First-principles data

SrHgTi2O6 in Pmc21
functional: r2SCAN
volume: 11.9 A^3/atom

K5CdAs2 in P-3m1
functional: r²SCAN+rVV10
width of the spectral range with hyperbolic behavior: 0.00 eV
C*: 8
lightness L*: 56
CIELAB a*: -6
color coordinate b*: -6
smallest principal plasma frequency ħω_p: 1.46 eV

ordered Ba0.5Sr0.5Hf0.5Zr0.5O3 in F-43m
functional: r2SCAN
electron effective mass m*: 0.54 m0

Mg7TaO5N3 in P4mm
functional: r²SCAN+rVV10
magnetic moment per atom: 0.00 μB/atom